Computed values

rev-vdW-DF2 run on reaction Hf(cyclo[C(CH2)CHCHCHCH])(CH3O)(MeCp)(CH3)* → Hf(CH3O)(MeCp)(CH3)* + cyclo[C(CH2)CHCHCHCH]* on Hf/N-terminated HfN(100) (remark: the saddle has no imaginary mode on a rigid slab) finished: breaking Hf-C bond distance at the TS = 3.06 angstrom, Q_ads^TS (Bader, net) = -1.47 e, ZPE difference between transition state and initial state = -0.07 eV